Computed values

CrVO3 [R3c]
functional: PBE+U
formation enthalpy: -2.44 eV per atom

ordered Ge0.1875Si0.8125 [Cm], +1.6% equibiaxial strain in (001)
functional: DFT (PBE)
electron effective mass m*: 0.28 m₀

ZnGeSi2N4 [I-4], -1% uniaxial strain along [001]
functional: MACE-MPA-0 (machine-learned potential)
E(ε) − E(0): 0.319 meV atom⁻¹
uniaxial normal stress (compression negative): -0.876 GPa

ordered Ge0.25Si0.75O2 [Immm], -1.5% equibiaxial strain in (001)
functional: HSE06@PBE
calculated E_gap: 6.19 eV